{"compound": "trigonal SnPbMg₂Se₂Te₂", "space_group": "P3m1", "system": "under biaxial strain of -1% in the (0001) plane", "method": "LDA", "harmonic mean of the directional hole effective masses [m0]": 0.493}
{"compound": "monoclinic La₂ScInO₆", "space_group": "P2₁/c", "system": "P = 3 GPa", "method": "r²SCAN", "remark": "doubtful", "harmonic mean of the directional hole effective masses [m0]": 1.312}
{"compound": "monoclinic NaHSe", "space_group": "P2₁/m", "system": "[001], [010] shear strain component = +2.25%", "method": "GLLB-SC", "harmonic mean of the directional hole effective masses [m0]": 0.872}
{"compound": "tetragonal ordered Mg₀.₂₅Hg₀.₅Zn₀.₂₅Te", "space_group": "P4̄m2", "method": "PBEsol", "harmonic mean of the directional hole effective masses [m0]": 0.087}
{"compound": "monoclinic C₁₃H₉BrN₂O₂Te", "space_group": "P2₁/c", "method": "HSE06+D3", "remark": "doubtful", "harmonic mean of the directional hole effective masses [m0]": 3.976}
{"compound": "monoclinic C₃H₉ClSi", "space_group": "P2₁/m", "system": "P = 4 GPa", "method": "LDA", "harmonic mean of the directional hole effective masses [m0]": 1.425}
{"compound": "trigonal CdTe", "space_group": "P3̄m1", "experiment": "CdTe (F-43m): shear modulus 14 GPa (polycrystal, 298 K); CdTe (zincblende, F-43m): hole mass 0.63 m_e (300 K), Young's modulus 37 GPa", "method": "rev-vdW-DF2", "harmonic mean of the directional hole effective masses [m0]": 0.595, "Voigt–Reuss–Hill shear modulus [GPa]": 7.95, "VRH Young's modulus [GPa]": 21.11, "elastic stiffness coefficient c11 [GPa]": 47.55, "elastic stiffness coefficient c12 [GPa]": 20.30}
{"compound": "tetragonal LaY₂O₄I", "space_group": "P4/mmm", "method": "PBEsol", "remark": "doubtful", "harmonic mean of the directional hole effective masses [m0]": 1.471}
{"compound": "monoclinic Cs₂SiS₃", "space_group": "C2/m", "system": "[100] axis strained uniaxially by +1%", "method": "r²SCAN", "remark": "doubtful", "harmonic mean of the directional hole effective masses [m0]": 2.210}
{"compound": "monoclinic ordered In₂SSe₁.₅Te₀.₅", "space_group": "Pm", "method": "HLE17", "remark": "doubtful", "harmonic mean of the directional hole effective masses [m0]": 0.599}
{"compound": "monoclinic Cs₆H₄ClF", "space_group": "C2/m", "method": "PBEsol", "remark": "doubtful", "harmonic mean of the directional hole effective masses [m0]": 1.433}
{"compound": "monoclinic CsRbAgAs", "space_group": "P2₁/m", "method": "rSCAN", "harmonic mean of the directional hole effective masses [m0]": 1.701}
{"compound": "C2H4N4", "space_group": "P21/c", "system": "at 1 GPa", "method": "LDA", "harmonic mean of the directional hole effective masses [m0]": 5.468}
{"compound": "cubic BaZrO₃", "space_group": "Pm3̄m", "system": "under biaxial strain of -2% in the (110) plane", "method": "LDA", "harmonic mean of the directional hole effective masses [m0]": 1.240}
{"compound": "LiAlSiGeO6", "space_group": "P2", "system": "-0.5% biaxial strain in the (010) plane", "method": "PBEsol", "harmonic mean of the directional hole effective masses [m0]": 2.457, "elastic strain energy [meV atom⁻¹]": 0.248, "direction-averaged in-plane stress σ_ip (positive for tension) [GPa]": -0.548}
{"compound": "C6Al2Cl10N2S4", "space_group": "P-1", "method": "LDA", "harmonic mean of the directional hole effective masses [m0]": 2.530}
{"compound": "AlN", "space_group": "Fm-3m", "system": "+1.5% uniaxial strain along [001], other dimensions held", "method": "r²SCAN", "harmonic mean of the directional hole effective masses [m0]": 0.616, "elastic strain energy [meV atom⁻¹]": 2.456, "applied uniaxial stress (σ > 0 for tension) [GPa]": 6.526}
{"compound": "triclinic C₆H₁₆B₂Cl₄N₂", "space_group": "P1̄", "system": "under biaxial strain of +3% in the (001) plane", "method": "r²SCAN+D3(BJ)-ATM", "harmonic mean of the directional hole effective masses [m0]": 4.394}
{"compound": "ZrP2O6H2", "space_group": "P-3m1", "system": "-0.8% biaxial strain in the (0001) plane", "method": "HLE17", "remark": "doubtful", "harmonic mean of the directional hole effective masses [m0]": 2.289}
{"compound": "Li4UO5", "space_group": "I4/m", "method": "HSE06", "remark": "doubtful", "harmonic mean of the directional hole effective masses [m0]": 4.114}
{"compound": "tetragonal Na₂SrSnSe₄", "space_group": "I4̄2m", "method": "r²SCAN", "harmonic mean of the directional hole effective masses [m0]": 1.026}
{"compound": "trigonal SrZrTeO₆", "space_group": "P312", "method": "PBEsol", "harmonic mean of the directional hole effective masses [m0]": 5.494, "Voigt–Reuss–Hill shear modulus [GPa]": 41.96, "VRH Young's modulus [GPa]": 109.3, "elastic stiffness coefficient c11 [GPa]": 208.4, "elastic stiffness coefficient c12 [GPa]": 108.8}
{"compound": "BaSrHgP2", "space_group": "Cmc21", "method": "LMBJ", "harmonic mean of the directional hole effective masses [m0]": 0.356}
{"compound": "triclinic C₄H₅NO₄Te", "space_group": "P1̄", "method": "r²SCAN+D3(BJ)", "remark": "doubtful", "harmonic mean of the directional hole effective masses [m0]": 5.097}
{"compound": "monoclinic C₂H₅N₃S₃", "space_group": "Cc", "method": "OFR2", "harmonic mean of the directional hole effective masses [m0]": 3.829}
{"compound": "triclinic ordered Cs₀.₅Rb₁.₅Cd₂OSe₂", "space_group": "P1", "method": "PBEsol", "harmonic mean of the directional hole effective masses [m0]": 0.559}
{"compound": "Zn3InGaSe6", "space_group": "R3", "method": "r²SCAN", "harmonic mean of the directional hole effective masses [m0]": 0.404}
{"compound": "trigonal YGeTaO₆", "space_group": "P3̄1m", "method": "BLYP", "remark": "doubtful", "harmonic mean of the directional hole effective masses [m0]": 4.367}
{"compound": "monoclinic BeCdHgTe₃", "space_group": "Cm", "method": "GLLB-SC", "harmonic mean of the directional hole effective masses [m0]": 0.211}
{"compound": "rhombohedral BeCd₆Se₇", "space_group": "R3", "method": "r²SCAN", "harmonic mean of the directional hole effective masses [m0]": 0.278, "Voigt–Reuss–Hill shear modulus [GPa]": 18.44, "VRH Young's modulus [GPa]": 49.75, "elastic stiffness coefficient c11 [GPa]": 83.90, "elastic stiffness coefficient c12 [GPa]": 42.00}
{"compound": "monoclinic ordered YAgSe₀.₇₅S₀.₂₅Te", "space_group": "Pm", "system": "[001], [010] shear strain component = +1.8%", "method": "r²SCAN", "harmonic mean of the directional hole effective masses [m0]": 0.740, "elastic strain energy [meV atom⁻¹]": 0.569, "shear component of the stress tensor [GPa]": 0.372}
{"compound": "orthorhombic Ba₂ScNbO₆", "space_group": "Amm2", "system": "under biaxial strain of -3% in the (010) plane", "method": "PBEsol", "remark": "doubtful", "harmonic mean of the directional hole effective masses [m0]": 0.807}